Simulation summary

| Formula | Symmetry | Case | Theory | Remark | Result |
|---|---|---|---|---|---|
| hexagonal Hf2S | P6_3/mmc, no. 194 | Br_S, 1 out of 8 | MACE-MPA-0 (machine-learned potential) | - | ΔE_sub 2.08 eV |
| SnGeSe2 | Pmc21 | sheet, 3 layers | DFT (LDA) | - | computed band gap Eg 0.42 eV |
| monoclinic Hf2SSe3 | Pm, no. 6 | free-standing 2D crystal, 1-layer slab | DFT (LDA) | - | CBM effective mass 0.34 m_0 |
| monoclinic HfVS4 | P2/m, no. 10 | free-standing 2D crystal, 1-layer slab | DFT-PBE | - | net spin moment 0.17 Bohr magnetons per atom |
| MgMnN2 | I-42d | (110) surface, 6.4 Å film | DFT-PBEsol | doubtful | ionization potential (IP) 4.08 eV |
| orthorhombic HfZr2AlC4 | Pmmm, no. 47 | Zr_Hf[0], supercell of 32 atoms | DFT-r2SCAN | - | near-Fermi-level density of states (DOS, window half-width ≈ 0.4 eV) 0.364 states/eV per atom |
| tetragonal LiOH | P4/nmm, no. 129 | free-standing 2D crystal, 1-layer slab | r²SCAN+D3(BJ) | - | E_vac − E_CBM 0.72 eV |
| (10-10)-oriented hexagonal TaSiC2 surface | P6_3mc, no. 186 | 5.6 Å thick film | DFT-PBE | - | surface formation energy 1.64 J/m2 |
| Mg2CdSe2S | Cmc21 | - | DFT (LDA) | - | mean atomic volume 25.2 Å³ per atom |
| FeB-type TiSi | Pnma | (100) surface, 12.9 Å film | DFT-PBEsol | - | work function 2.98 eV |
| β-Si3N4 | P6_3/m, no. 176 | S_N (site 1 of 2), 1 out of 24 | MACE-MPA-0 (machine-learned potential) | - | ΔE_sub 3.24 eV |
| orthorhombic YScInN3 | Imm2, no. 44 | Sn_In, 1 out of 9 | r²SCAN+rVV10 | - | ΔE_sub 1.18 eV |
| Ru2PtNi | Cm | - | DFT-r2SCAN | - | near-Fermi-level density of states (DOS, window half-width ≈ 0.2 eV) 1.065 states/eV per atom; average vF 3.708 10⁵ m/s |
| ScZn3 | P63/mmc | (0001) surface, 4.4 Å film | AM05 | doubtful | near-Fermi-level density of states (DOS, window half-width ≈ 0.2 eV) 1.123 states/eV per atom |
| monoclinic Na5Cl4Br | C2/m, no. 12 | K_Na (site 3 of 3), 1 out of 15 | MACE-MPA-0 (machine-learned potential) | - | ΔE_sub -0.10 eV |
| CsCl-type SiCo | Pm-3m | Pt substituting for Co, 1 in 16 | DFT-r2SCAN | doubtful: it includes the strain energy of another functional's geometry | ΔE_sub 1.54 eV |
| r-BN | R3m | - | DFT-PBEsol | - | hole effective mass (harmonic mean over directions) 0.901 m_0 |
| (11-20)-oriented rhombohedral Si2CGe surface | R3m, no. 160 | 6.9 Å thick film | DFT-r2SCAN | - | work function 4.62 eV |
| (100)-oriented orthorhombic TiVO4 surface | Cmmm, no. 65 | 9.7 Å thick film | DFT-PBE | - | near-Fermi-level density of states (DOS, window half-width ≈ 0.2 eV) 0.324 states/eV per atom; spin polarization near the Fermi level 97.60 %; largest on-site spin moment 0.974 Bohr magnetons |
| tetragonal ZrAl3 | - | Va_Al[0] (site 3 of 3), 32-atom supercell, Zr-rich conditions | DFT-r2SCAN | doubtful: it includes the strain energy of another functional's geometry | defect formation energy 1.15 eV |
| monoclinic MnPSe3 | C2/m, no. 12 | free-standing 2D crystal, 1-layer slab | rVV10 | not the ground state | net spin moment 0.98 Bohr magnetons per atom |
| HfReS2Te2 | Imm2 | (110) surface, 10.5 Å film | WC | - | ionization potential (IP) 4.59 eV |
| (001)-oriented C54 TiSi2 surface | Fddd, no. 70 | 8.6 Å thick film | DFT-PBE | - | near-Fermi-level density of states (DOS, window half-width ≈ 0.2 eV) 0.774 states/eV per atom |
| tetragonal Hf2SnSiO8 | I-4m2, no. 119 | Va_Hf[0] (4-fold site), 24-atom cell, chemical potentials of the pure elements | DFT-r2SCAN | doubtful: it includes the strain energy of another functional's geometry | defect formation energy 18.60 eV |